| Formula | Space group | System | Theory | Remark | Result |
|---|---|---|---|---|---|
| Y3O2(SeO3)2Cl | Pnma | - | DFT (r2SCAN) | - | ω_max 874 cm^-1; highest LO phonon frequency at Γ 874 cm^-1; ⟨ωph⟩ 333 cm^-1; equivalent Debye temperature for the first phonon frequency moment 639 K; largest frequency gap in the phonon band structure 47 cm^-1; ZPE 61.9 meV atom⁻¹ |
| K2SbF5 | Cmcm | p-type transport | HSE06 + spin-orbit coupling | The holes are so heavy that they may hop rather than move in bands, which the calculation assumes | S (900 K, doping 1e+18 cm⁻³) 816 μV/K; S (900 K, doping 1e+19 cm⁻³) 618 μV/K; S (900 K, doping 1e+20 cm⁻³) 419 μV/K; S (900 K, doping 1e+21 cm⁻³) 218 μV/K |
| In4As3P | Pmm2 | - | r2SCAN+rVV10 and r2SCAN | - | frequency of the strongest IR mode 217 cm^-1; integrated IR intensity (strongest peak) 357 km/mol; ΣI_IR 2185 km/mol; ωLO,max 323 cm^-1 |
| GaAl2N3 | Cc | - | DFT (r2SCAN) | - | ωLO,max 866 cm^-1 |
| NbVO4 | C2/m | absolute temperature 600 K | r2SCAN+U | - | cubic anharmonic force as a percentage of the harmonic force at classical thermal displacements 21; % of heat-carrying phonon scattering from 4ph processes 9; percentage of κ_lat carried by phonon coherences 11 |
| HoPS | Pnma | at 300 K | DFT (r2SCAN) | - | cubic anharmonic force as a percentage of the harmonic force at classical thermal displacements 17; % of heat-carrying phonon scattering from 4ph processes 5; percentage of κ_lat carried by phonon coherences 3 |
| Bi2(SeO3)2(SeO4) | C2/c | negative charge carriers (e⁻) | HSE06 + spin-orbit coupling | - | S (900 K, doping 1e+18 cm⁻³) -787 μV/K; S (900 K, doping 1e+19 cm⁻³) -588 μV/K; S (900 K, doping 1e+20 cm⁻³) -390 μV/K; S (900 K, doping 1e+21 cm⁻³) -199 μV/K |
| LiYbBi | Pnma | - | r2SCAN + spin-orbit coupling | The undoped crystal's own electrons and holes change the coefficient by 10 μV/K or more up to 10²¹ per cm³ at 300 K, up to 10²¹ at 600 K and up to 10²¹ at 900 K, and the second set's often at heavier doping and lower temperature too. Those values, of which some even have their sign reversed, hang on the overlap, and on giving electrons and holes the same relaxation time. r2SCAN can close a real gap; The holes are so heavy that they may hop rather than move in bands, which the calculation assumes | a-axis electrical conductivity per relaxation time σ/τ of the undoped material at 300 K 20 ×10¹⁸ per Ω m s; a-axis electrical conductivity per relaxation time σ/τ of the undoped material at 600 K 34 ×10¹⁸ per Ω m s; a-axis electrical conductivity per relaxation time σ/τ of the undoped material at 900 K 48 ×10¹⁸ per Ω m s; ratio of b-axis electrical conductivity to relaxation time at 300 K without doping 41 ×10¹⁸ per Ω m s; ratio of b-axis electrical conductivity to relaxation time at 600 K without doping 87 ×10¹⁸ per Ω m s; ratio of b-axis electrical conductivity to relaxation time at 900 K without doping 120 ×10¹⁸ per Ω m s |
| BaSr5S6 | C2/m | - | r2SCAN+rVV10 | - | heat capacity per unit mass at constant volume and 298 K 0.369 J g⁻¹ K⁻¹ |
| Mg31NiO32 | Pm-3m | - | r2SCAN+U | - | phonon contribution to the Helmholtz free energy (T = 50 K) 74 meV atom⁻¹; phonon contribution to the Helmholtz free energy (T = 100 K) 74 meV atom⁻¹; phonon contribution to the Helmholtz free energy (T = 200 K) 70 meV atom⁻¹; phonon contribution to the Helmholtz free energy (T = 298 K) 59 meV atom⁻¹; phonon contribution to the Helmholtz free energy (T = 600 K) -8 meV atom⁻¹; phonon contribution to the Helmholtz free energy (T = 1000 K) -152 meV atom⁻¹ |
| LaCuSeS | P21/c | - | DFT (r2SCAN) | - | calculated Eg 1.12 eV |
| Lu2MoO6 | I-42m | - | DFT (r2SCAN) | - | maximum TSM electromechanical coupling k² 2.1 %; maximum clamped-film piezoelectric constant e31,f 0.42 C m⁻²; largest energy harvesting figure of merit e31,f²/ε 1.6 GPa |